First-principles data

Task: estimate the r²SCAN ΔSCF on r²SCAN+rVV10 geometries result for a C atom (in C4H12NOSi; bonded to 2 H, N and C; one of 2 alike) of the adsorbed product of the step O-SiH2(NEt2)* + N2O → O-SiH(NEt2)(OH)* + N2 (earlier: SiH2(NEt2)2 binds at O-H and loses NEt2 as HNEt2) on α-cristobalite SiO2(101) with 4.9 single silanols per nm² (coverage 0.61 per nm²) (remark: not checked against measurements; the product may have lower forms).
Answer: core-level C 1s binding-energy shift (relative to C bonded to 2 H, N and C in gaseous SiH2(NEt2)2) -0.21 eV, initial-state part of the C 1s shift (relative to C bonded to 2 H, N and C in gaseous SiH2(NEt2)2) 0.39 eV and final-state (screening) part of the C 1s shift (relative to C bonded to 2 H, N and C in gaseous SiH2(NEt2)2) -0.60 eV

Task: estimate the PBEsol ΔSCF on r²SCAN+rVV10 geometries result for a C atom (in C3H7Cl2Si; bonded to 3 H and C) of the adsorbed product of the step N-H* + Si(nPr)Cl3 → N-Si(nPr)Cl2* + HCl on Si3N4(0001) (β phase, NH2: 6.0 nm⁻², NH: 6.0 nm⁻²) (areal coverage of 0.67 per square nanometer) (remark: not checked against measurements; the product may have lower forms).
Answer: core-level C 1s binding-energy shift (relative to C bonded to 3 H and C in gaseous Si(nPr)Cl3) -1.62 eV

Q: What does PBEsol ΔSCF on r²SCAN+rVV10 geometries give for a C atom (in C2H5; bonded to 3 H and C) of the adsorbed product of the step ZnEt2 → ZnEt* + Et* on adsorbate-free Ru (0001) facet (areal coverage of 0.99 per square nanometer) (remark: not checked against measurements; the product may have lower forms)?
A: The ΔE_B(C 1s) relative to C bonded to 3 H and C in ZnEt2(g), after adding the adsorbate-free surface's work function Φ is -0.83 eV.

Q: What does r²SCAN ΔSCF on r²SCAN+rVV10 geometries give for a C atom (bonded to 2 H, N and C; one of 4 alike) of intact adsorbed SiH2(NEt2)2 on Si-terminated bare CoSi2(111) surface (outermost trilayer Si-Co-Si) (areal coverage of 0.91 per square nanometer) (remark: not checked against measurements; partly dissociated, with a bond stretched by over 18%; at best metastable, as a reacted form is lower)?
A: The core-level C 1s binding-energy shift (relative to C bonded to 2 H, N and C in gaseous SiH2(NEt2)2, after adding the adsorbate-free surface's work function) is -0.51 eV, the initial-state part of the C 1s shift (relative to C bonded to 2 H, N and C in gaseous SiH2(NEt2)2, after adding the adsorbate-free surface's work function) is 1.44 eV and the final-state (screening) part of the C 1s shift (relative to C bonded to 2 H, N and C in gaseous SiH2(NEt2)2, after adding the adsorbate-free surface's work function) is -1.95 eV.

Q: What does RPBE ΔSCF on r²SCAN+rVV10 geometries give for a C atom (bonded to 3 H and C, and to W of the surface; one of 2 alike) of intact adsorbed acetylacetone (enol) on adsorbate-free W (110) facet (areal coverage of 0.88 per square nanometer) (remark: not checked against measurements)?
A: The core-level C 1s binding-energy shift (relative to C bonded to 3 H and C in gaseous Hacac, 1.50 Å from its heavy neighbour, after adding the adsorbate-free surface's work function) is -1.14 eV.

Q: What does r²SCAN ΔSCF on HSE06 geometries give for a C atom (bonded to 1 H at 1.11 Å and 3 Si at 1.82 to 1.86 Å; bonded to the added H; 1.4 Å into the 4H-SiC from the interface at the Si face (0001) of 4H-SiC) at a regular C-C bond with added H (charge 0; spin moment 1 μB; 1.0 Å into the 4H-SiC from the interface at the Si face (0001) of 4H-SiC) in a stack of SiO2/4H-SiC stack with (0001) and (000-1) interfaces (model 4) (remark: atoms' shifts narrowly missed their lab check; one small model of the interface; the mean of any spin-split line; the passivant doesn't stay bonded at the defect; the named bond stays whole, and another breaks)?
A: The ΔBE(C 1s) vs. the interior average of defect-free 4H-SiC is -0.34 eV.

Task: estimate the PBEsol ΔSCF on r²SCAN+rVV10 geometries result for a C atom (in C4H4S; bonded to H and C, and to 2 Rh of the surface) of reacted thiophene (rearranged) on bare Rh(111) (coverage 1.01 per nm²) (remark: not checked against measurements; other products may be lower).
Answer: core-level C 1s binding-energy shift (relative to C bonded to H, C and S in gaseous thiophene, after adding the adsorbate-free surface's work function) -1.82 eV

Task: estimate the PBEsol ΔSCF on r²SCAN+rVV10 geometries result for a C atom (in C2H6N; bonded to 3 H and N; one of 2 alike) of the adsorbed product of the step SiMe3* → SiMe2* + Me* (earlier: SiMe3(NMe2) dissociates at its bond to NMe2) on adsorbate-free Al (111) facet (areal coverage of 0.91 per square nanometer) (remark: not checked against measurements; the product may have lower forms).
Answer: C 1s core-electron binding energy shift (ΔCEBE) from C with 3 H and one N as bonded neighbours in an isolated DMATMS molecule, adsorbate-free work function added -1.30 eV